Calculated properties

Experiment gives Li2CdSiS4 (Pmn21) a density of 2.88 g/cm³ (orthorhombic, X-ray density). Li2CdSiS4 [Pmn21] was studied in r2SCAN+rVV10, where its density equals 2.88 g/cm³, its energy above competing phases equals -30 meV/atom and its cohesive energy equals 3.85 eV/atom.
Within GGA-PBE, cubic Ba2 O6 Pd1 Te1 [Fm-3m, No. 225] is found to have a density of 6.92 g/cm³, an energy above competing phases of 80 meV/atom, a cohesive energy of 4.52 eV/atom and a states at Fermi level of 0.30 per eV per atom.